Simulation summary

TaN (space group P-6m2), cleavage through a sheet of Pd on Ta sites in the (10-10) plane, WC-type structure, 2.95 Pd per nm² or 1 per 4 primitive cells of the plane, neutral cell, cut between atomic planes 1.70 Å apart, with N outermost on one side and Ta on the other by r2SCAN (remark: not checked against measurements; r2SCAN probably overstates the clean faces' magnetism; the clean faces are a reconstruction, which may need heat to form) -> segregation energy per Pd atom from the bulk to the relaxed fracture surface (negative for an embrittler) -0.80 eV, relative change in relaxed W_sep vs. the pure crystal -9.1 %, relaxed work of separation W_sep (both surfaces combined) 3.79 J/m²